First-principles data

The reaction BH3(g) → BH2* + H* (dissociative adsorption) at the two atoms of one dimer (bare Si and bare Si) on clean Si(001)-2×1, calculated in a cell of four dimers (1.18 nm² cell) was studied in RPBE//r2SCAN+rVV10 (remark: r2SCAN+rVV10 missed its lab check on barriers), where its ΔE‡ (from the adsorbed state) equals 0.07 eV, its E_TS relative to separated reactants equals -1.57 eV and its reverse barrier equals 0.04 eV.
Within rev-vdW-DF2//r2SCAN+rVV10, the reaction O-Hf(NEtMe)3* + N2H4 → O-Hf(NEtMe)2(NHNH2)* + HNEtMe (co-reactant's ligand exchange; following O-H* + Hf(NEtMe)4 → O-Hf(NEtMe)3* + HNEtMe; the grafted Hf is bonded to one O and one OH of the surface) on α-cristobalite SiO2(101) surface with a single-silanol density of 4.9 nm⁻² (1.63 nm² cell) (remark: r2SCAN+rVV10 missed its lab check on barriers; a barrierless path may exist; a higher saddle may lie on the way; a lower path may exist) is found to have a ΔE‡ (from the adsorbed state) of 1.20 eV and an E_TS relative to separated reactants of 0.18 eV.